DFT results

## wolfram in Im-3m, ordered alloy with tantalum at a site fraction x = 1/16 on the tungsten sublattice, W<sub>15</sub>Ta (Pm-3m), neutral cell, [100] uniaxial tension with lateral and shear stresses relaxed
RPBE results
remark: not checked against measurements; earlier instabilities weren't tested
ideal tensile strength (first maximum of the true stress): 27.8 GPa
engineering strain corresponding to the ideal tensile strength: 15 %